{"formula": "low (α) cristobalite SiO2(101) with 4.9 Si-H per nm²", "case": "surface O atom (bonded to 2 Si, and to Al of the adsorbate; 0.1 Å above the adsorbate-free surface's top heavy atom) beside intact adsorbed AlCl3, coverage 0.61 per nm²", "xc": "r²SCAN+rVV10", "minimum bond distance r_min(O–Si) [angstrom]": 1.70, "d_max(O–Si) [angstrom]": 1.71, "O–Al bond length to the adsorbate [angstrom]": 1.98}